Computed values

Calculations on aluminum-doped 4H-SiC with a doping concentration of 10^19.3 cm⁻³, grown at 2000 °C and anion share 1 with HSE06 defect energies in mass action yield a log₁₀(p/cm⁻³) of 18.10, a decimal logarithm of the compensation charge density in cm⁻³ of 15 and a dopant supersaturation of -0.647 eV.

Calculations on Si, doped with 10^19.75 cm⁻³ Ga, grown at 1200 °C with 10^−1 bar of hydrogen, annealed at 300 °C with HSE (25% exact exchange in Si, 33% in Ge) defect energies with mass action yield a log₁₀(p/cm⁻³) of 19.75 and a dopant supersaturation of -0.175 eV.